Computed values

## F-Si(100)(2×1) with one Si-F bond on each dimer atom, one impact of a neutral 25 eV Kr atom, along the normal, straight-in line passing 1.31 Å from Si (z = −2.5 Å) and 0.63 Å from Si (z = −3.9 Å), z from the top, slab at 0 K
RPBE on r²SCAN geometries results
remark: not checked against measurements; one trajectory, not a mean
permanent energy change from the Kr impact (relaxed slab with the Kr and any ejected species at rest, vs. untouched slab and free projectile): 6.40 eV

## copper (111) after deposition of 9.1 Cl per nm² onto the bare surface, one impact of a neutral 35 eV Ar atom, along the surface normal, aimed 0.1 Å off the midpoint of the widest opening between the top atoms, line of flight 0.09 Å from Cu 0.5 Å down and 1.39 Å from Cu 2.5 Å down from the top, substrate at 0 K
PBEsol on r²SCAN geometries results
remark: not checked against measurements; the adsorbed layer starts crowded, so much of this may come from its strain's release; collision chains can meet their periodic images in this cell; one trajectory, not a mean
net energy change of the relaxed slab plus any departed species at rest, relative to the pristine slab and the free projectile: 2.06 eV

## bare W(100), one impact of a neutral 15 eV He atom, incident along the normal, on a line that passes 1.21 Å from W at the top and 1.58 Å from W at the top, slab at 0 K
RPBE on r²SCAN geometries results
remark: not checked against measurements; one trajectory, not a mean; too near zero to tell its sign
net energy change of the relaxed slab plus any departed species at rest, relative to the pristine slab and the free projectile: -0.10 eV

## low-cristobalite SiO₂(101) carrying 4.9 non-geminal silanols per nm², with 4.9 HCl per nm² added, one impact of a neutral 25 eV Ar atom, along the surface normal, aiming point 0.1 Å from the uppermost Si atom, trajectory missing Cl 2.3 Å above the top by 1.42 Å and H 0.8 Å above the top by 0.07 Å, 0 K slab
PBEsol on r²SCAN geometries results
remark: not checked against measurements; one trajectory, not a mean
net energy change of the relaxed slab plus any departed species at rest, relative to the pristine slab and the free projectile: 1.30 eV

## adsorbate-free Si₀.₅Ge₀.₅(100) with p(2×2) dimer buckling, one impact of a neutral 25 eV Ar atom, at normal incidence, lateral offsets 0.80 Å from Ge at the top and 1.81 Å from Ge 1.5 Å down from the top, surface at 0 K
r2SCAN meta-GGA results
remark: not checked against measurements; one trajectory, not a mean
net energy change of the relaxed slab plus any departed species at rest, relative to the pristine slab and the free projectile: 1.65 eV